Calculated properties

## the gas-phase reaction GaMe2(NiPr2) → GaHMe2 + iPrN=CMe2
r2SCAN-D4//PBE0-D3(BJ) results
remark: not checked against measurements
reaction enthalpy at 298 K: 110.4 kJ/mol

## gas-phase reaction Al(CH3CH(CH3)O)Cl2 → AlHCl2 + CH3C(CH3)O
r2SCAN-D4//PBE0-D3(BJ) results
remark: not checked against measurements
reaction enthalpy at 298 K: 178.3 kJ/mol

## gas-phase reaction BiH2(SMe) → BiH + MeSH
ωB97M(2)//PBE0-D3(BJ) results
remark: not checked against measurements; spin-orbit coupling is treated only roughly
reaction enthalpy at 298 K: 51.2 kJ/mol

## gas-phase reaction SiH3Me + NH3 → SiH2Me(NH2) + H2
PBE0-D3(BJ) results
reaction enthalpy at 298 K: -32.4 kJ/mol
reaction entropy at 298 K and 1 bar: -10 J/(mol K)

## the gas-phase abstraction SnCl4 + H → SnCl3 + HCl
PBE0-D3(BJ)//ωB97X-D3(BJ) results
reaction enthalpy at 298 K: -83.5 kJ/mol

## gas-phase reaction Mg(NiPr2)2 → MgH(NiPr2) + iPrN=CMe2
PBE0-D3(BJ) results
remark: not checked against measurements
reaction enthalpy at 298 K: 137.3 kJ/mol
reaction entropy at 298 K and 1 bar: 197 J/(mol K)

## the gas-phase reaction SnEt4 + H2S → SnEt3(SH) + C2H6
ωB97M-V//PBE0-D3(BJ) results
remark: not checked against measurements
reaction enthalpy at 298 K: -94.3 kJ/mol
Gibbs energy of reaction at 298 K and 1 bar: -99 kJ/mol
Gibbs energy of reaction at 500 K and 1 bar: -103 kJ/mol
Gibbs energy of reaction at 700 K and 1 bar: -106 kJ/mol

## gas-phase reaction Ir(C2H4)2Cp → Ir(C2H4)2 + Cp
RPBE//PBE0-D3(BJ) results
remark: not checked against measurements
reaction enthalpy at 298 K: 266.8 kJ/mol

## gas-phase reaction Al(CH3CH(CH3)O)(CH3)2 + Si(NH2)4 → Al(CH3CH(CH3)O)(CH3)(NH2) + Si(CH3)(NH2)3, second reactant: a molecular model of an amino group; surface modeled: silicon nitride
ωB97M-V//ωB97X-D3(BJ) results
remark: not checked against measurements; the pair has a much lower bound form, so the molecule may stay on the site instead
reaction enthalpy at 298 K: -19.5 kJ/mol
Gibbs energy of reaction at 100 °C and 1 bar: -19.2 kJ/mol
Gibbs energy of reaction at 200 °C and 1 bar: -19.5 kJ/mol
Gibbs energy of reaction at 300 °C and 1 bar: -19.8 kJ/mol
Gibbs energy of reaction at 400 °C and 1 bar: -20.3 kJ/mol

## gas-phase reaction Al(N(CH3)2)2(EtCp) → Al(N(CH3)2)(EtCp) + N(CH3)2
ωB97M-V//PBE0-D3(BJ) results
remark: not checked against measurements
reaction enthalpy at 298 K: 367.9 kJ/mol

## gas-phase reaction MoOCl4 + Si(OH)2(OSiH3)2 → MoO(OSi(OH)(OSiH3)2)Cl3 + HCl, second reactant: a molecular model of a geminal silanol; surface modeled: silica
ωB97M-V//ωB97X-D3(BJ) results
remark: not checked against measurements; the new group bends back onto the metal, which a surface may not allow
reaction enthalpy at 298 K: -43.2 kJ/mol
Gibbs energy of reaction at 100 °C and 1 bar: -19.7 kJ/mol
Gibbs energy of reaction at 200 °C and 1 bar: -13.6 kJ/mol
Gibbs energy of reaction at 300 °C and 1 bar: -7.7 kJ/mol
Gibbs energy of reaction at 400 °C and 1 bar: -1.8 kJ/mol

## gas-phase reaction CoCp(cod) + NH3 → Co(NH2)(cod) + CpH, cod: 1,5-cyclooctadiene
r2SCAN-D4//PBE0-D3(BJ) results
remark: not checked against measurements; a ground state's spin is unsure
reaction enthalpy at 298 K: 197.8 kJ/mol

## gas-phase reaction SiF3(NEt2) → SiHF3 + EtN=CHMe
ωB97M(2)//PBE0-D3(BJ) results
remark: not checked against measurements
reaction enthalpy at 298 K: 146.5 kJ/mol

## gas-phase reaction Hf(CH3O)3Cp + SiH3NHSiH3 → Hf(N(SiH3)2)(CH3O)2Cp + CH3OH, second reactant: a molecular model of an imide bridge; surface modeled: silicon nitride
ωB97M-V//ωB97X-D3(BJ) results
remark: not checked against measurements
reaction enthalpy at 298 K: 34.8 kJ/mol
Gibbs energy of reaction at 100 °C and 1 bar: 47.8 kJ/mol
Gibbs energy of reaction at 200 °C and 1 bar: 50.6 kJ/mol
Gibbs energy of reaction at 300 °C and 1 bar: 53.4 kJ/mol
Gibbs energy of reaction at 400 °C and 1 bar: 56.0 kJ/mol

## the gas-phase ligand exchange ScCp2Cl + AlH3 → ScHCp2 + AlH2Cl
PW6B95-D3(BJ)//ωB97X-D3(BJ) results
remark: not checked against measurements
reaction enthalpy at 298 K: 55.7 kJ/mol

## oxidative addition reaction RhCl(PF3) + NH3 → RhH(NH2)Cl(PF3) in the gas phase
PBE0-D3(BJ)//ωB97X-D3(BJ) results
remark: the same calculation in ωB97M-V missed its lab check on transition metals' reaction enthalpies; a species has a lower, rearranged form
reaction enthalpy at 298 K: -33.0 kJ/mol